Simulation summary

mBEEF run on RbGaPH (P63mc) finished: m_e* = 0.16 m₀
LAK run on RbLiMg3O4 (Cm) finished: m_e* = 0.40 m₀
r²SCAN run on ordered Ba0.5Sr1.5MgAs1.5P0.5 (Cm) finished: m_e* = 0.42 m₀
PBEsol run on ordered Mg0.375Zn0.625S0.625Te0.375 (P3m1) finished: m_e* = 0.18 m₀
r²SCAN run on NaAlS2 (R-3m) finished: m_e* = 0.28 m₀
r²SCAN run on Ba2SrPbS4 (P2/m) (remark: doubtful) finished: m_e* = 0.49 m₀
SCAN+rVV10 run on CsRbLiSb (P21/m) finished: m_e* = 0.21 m₀
r2SCAN+D3(BJ)-ATM run on Mg2SnGeN4 (Pmn21) finished: m_e* = 0.20 m₀
r2SCAN-L run on CaAgSeBr (R-3m) finished: m_e* = 0.37 m₀
r2SCAN+rVV10 run on ordered ZnPbSe0.5S1.5 (Pm) finished: m_e* = 0.45 m₀
HISS run on LiHg2TlS4 (I-42m) finished: m_e* = 0.18 m₀
WC run on Li3NbSeTe3 (R3m) finished: m_e* = 0.72 m₀
r2SCAN+SOC run on Li2MgSnS4 (P2/m) finished: m_e* = 0.44 m₀
r2SCAN+D3(BJ) run on Cd3Zn3S5Se (P3m1) finished: m_e* = 0.16 m₀
HSE06 run on K2Li2TiSe4 (C222) (remark: doubtful) finished: m_e* = 1.49 m₀
GLLB-SC run on Sr2SbBr (I41/amd) (remark: doubtful) finished: m_e* = 0.44 m₀
LDA run on VIrPb (F-43m) finished: m_e* = 0.37 m₀
r²SCAN run on HgAg2SiTe4 (I-42m) (remark: doubtful: the gap is so narrow that the bands may be inverted) finished: m_e* = 0.04 m₀
PBEsol run on Mg2CdZnS4 (P3m1) finished: m_e* = 0.19 m₀
LDA run on Ba3SeO6 (R-3) finished: m_e* = 0.59 m₀
LDA run on RbK2Cu3AsP (R3m) finished: m_e* = 0.31 m₀
LDA run on Mg4ZnO5 (I4/m) finished: m_e* = 0.33 m₀
HISS run on CaZr2SO8 (Cmmm) finished: m_e* = 0.95 m₀
PBEsol run on Cs2HgSiSe4 (I-4) finished: m_e* = 0.34 m₀
PBEsol run on ordered Ba3Mg0.5Zn0.5S4 (R32) finished: m_e* = 0.87 m₀
HSE06 run on BeMg4SSe4 (R3m) finished: m_e* = 0.22 m₀
r²SCAN run on MgWO4 (I41/a) finished: m_e* = 1.40 m₀
r2SCAN+D3(BJ)-ATM run on LaLuNb2S8 (I-4) finished: m_e* = 1.35 m₀
r²SCAN run on Ba2RuInO6 (Fm-3m) (remark: not the ground state) finished: m_e* = 1.61 m₀
LDA run on TlCdRhCl6 (P312) finished: m_e* = 1.11 m₀
SCAN+rVV10 run on Ba2LiAuO4 (P4/mmm) finished: m_e* = 0.36 m₀
r2SCAN+D3(BJ) run on ordered As2Te2Se0.5S0.5 (P2/m) finished: m_e* = 0.11 m₀